According to GFN1-xTB (tight binding), ordered GaP$_{0.5}$As$_{0.5}$ (space group R$\bar{3}$m) has a bulk modulus B$_{0}$ of 74 GPa.

According to PET-OMAD-S (machine-learned potential), D022 NbPd$_{3}$ (space group I4/mmm) has a bulk modulus B$_{0}$ of 209 GPa.